First-principles data

With HSE06, we obtain for the (11-20) surface of RbScTe2 [P63/mmc] (6.4 Å film) an average distance from each atom to its closest neighbor of 3.008 Å, a separation of the film's two opposite outermost atomic planes of 5.465 Å and a shortest interatomic contact of 2.747 Å.
With r²SCAN, we obtain for cubic MgScAu2(110) [Fm-3m, cubic] (7.0 Å thick layer) an average distance from each atom to its closest neighbor of 2.803 Å, a separation of the film's two opposite outermost atomic planes of 4.724 Å and a shortest interatomic contact of 2.759 Å.
With HSE06+D3, we obtain for a sheet of monoclinic Hf3TiS2Se6 [C2/m, monoclinic] (layer count 2) an average distance from each atom to its closest neighbor of 2.566 Å, a vertical height h between the lowest and highest atoms of 9.549 Å and an average spacing between adjacent layers of 6.303 Å.
Calculations on orthorhombic calcium iridate(001) [Pnma, orthorhombic] (10.5 Å thick layer) with r²SCAN yield an average distance from each atom to its closest neighbor of 2.035 Å, a separation of the film's two opposite outermost atomic planes of 9.894 Å and a shortest interatomic contact of 1.903 Å.
Calculations on cubic SmTl(110) [Pm-3m, cubic] (11.0 Å thick layer) with PBEsol (remark: doubtful: the cells may differ in a second way, such as a distortion that only some of them made, so their differences needn't come from the stated change) yield an average distance from each atom to its closest neighbor of 3.323 Å, a separation of the film's two opposite outermost atomic planes of 8.426 Å and a shortest interatomic contact of 3.276 Å.
Calculations on the (10-10) surface of Sc2Co3Si [P63/mmc] (4.3 Å film) with PBEsol yield an average distance from each atom to its closest neighbor of 2.419 Å, a separation of the film's two opposite outermost atomic planes of 3.105 Å and a shortest interatomic contact of 2.293 Å.
Calculations on orthorhombic Ir6NiGa5(001) [Immm, orthorhombic] (12.7 Å thick layer) with PBEsol yield an average distance from each atom to its closest neighbor of 2.538 Å, a separation of the film's two opposite outermost atomic planes of 11.20 Å and a shortest interatomic contact of 2.483 Å.
With r²SCAN, we obtain for cubic HfNbMnCo(110) [F-43m, cubic] (4.3 Å thick layer) an average distance from each atom to its closest neighbor of 2.491 Å, a separation of the film's two opposite outermost atomic planes of 2.616 Å and a shortest interatomic contact of 2.415 Å.
With PBEsol, we obtain for orthorhombic Fe2Co5Ge(100) [Pbam, orthorhombic] (7.3 Å thick layer) an average distance from each atom to its closest neighbor of 2.345 Å, a separation of the film's two opposite outermost atomic planes of 6.549 Å and a shortest interatomic contact of 2.307 Å.
With r²SCAN, we obtain for hexagonal CuTiGe(11-20) [P63mc, hexagonal] (6.1 Å thick layer) an average distance from each atom to its closest neighbor of 2.490 Å, a separation of the film's two opposite outermost atomic planes of 4.425 Å and a shortest interatomic contact of 2.418 Å.
Calculations on zincblende beryllia(110) (5.4 Å thick layer) with HSE06 yield an average distance from each atom to its closest neighbor of 1.561 Å, a separation of the film's two opposite outermost atomic planes of 3.969 Å and a shortest interatomic contact of 1.524 Å.
Calculations on β-NaFeO2-type magnesium tin nitride(100) (5.9 Å thick layer) with HSE06 yield an average distance from each atom to its closest neighbor of 1.968 Å, a separation of the film's two opposite outermost atomic planes of 3.930 Å and a shortest interatomic contact of 1.953 Å.
With HSE06, we obtain for tetragonal Rb2NiBr5(100) [I4mm, tetragonal] (14.9 Å thick layer) an average distance from each atom to its closest neighbor of 2.684 Å, a separation of the film's two opposite outermost atomic planes of 14.50 Å and a shortest interatomic contact of 2.366 Å.
With r²SCAN, we obtain for monoclinic Mg2TaN3(010) [C2/m, monoclinic] (9.2 Å thick layer) an average distance from each atom to its closest neighbor of 2.042 Å, a separation of the film's two opposite outermost atomic planes of 7.912 Å and a shortest interatomic contact of 1.978 Å.
Calculations on the (0001) surface of Mg2In3 [R-3m] (12.2 Å film) with r²SCAN yield an average distance from each atom to its closest neighbor of 3.137 Å, a separation of the film's two opposite outermost atomic planes of 9.803 Å and a shortest interatomic contact of 3.117 Å.
Calculations on tetragonal TiCrN(100) [P4/nmm, tetragonal] (5.9 Å thick layer) with PBEsol yield an average distance from each atom to its closest neighbor of 1.937 Å, a separation of the film's two opposite outermost atomic planes of 4.367 Å and a shortest interatomic contact of 1.855 Å.